Simulation summary

Task: estimate the r2SCAN on r2SCAN+rVV10 geometries result for a free-standing (010) film of 6 cation layers cut from polar orthorhombic (Pca21) ZrO2 (polar axis c, with 1 × (O replaced by 2 Cl) on each face per 27 Å² cell) (remark: not checked against measurements; the bare film is only metastable).
Answer: energy change from the bare film (per O replaced by 2 Cl, taking up HCl and giving off H2O, negative if favorable) -1.472 eV

Task: estimate the r2SCAN+rVV10 result for a free-standing (011) slab of polar orthorhombic (Pca21) HfO2 with 8 cation layers (P ∥ c, F⁻(ads) on the P+ face and substitutional F_O on the P− face, 1 of each per 37 Å² cell) (remark: not checked against measurements; the bare film is only metastable).
Answer: energy change from the bare film (per pair of charges put on the faces, taking up HF and giving off H2O, negative if favorable) -4.130 eV and change in ionisation energy from the bare film (from the bulk band edge, mean of both faces) 1.35 eV

Task: estimate the r2SCAN+rVV10 result for an unsupported (100) nanosheet comprising 8 cationic layers of t-Hf0.5Zr0.5O2 (P42/nmc) (indexing cell 3.6 × 3.6 × 5.2 Å, alternate-plane Hf/Zr order, substitution per face: 3 × (2 F for one O) per 37 Å²) (remark: not checked against measurements; the bare film is only metastable; it may have no barrier to the lower form; only metastable).
Answer: energy change from the bare film (per O replaced by 2 F, taking up HF and giving off H2O, negative if favorable) -2.089 eV and change in ionisation energy from the bare film (from the bulk band edge, mean of both faces) 2.72 eV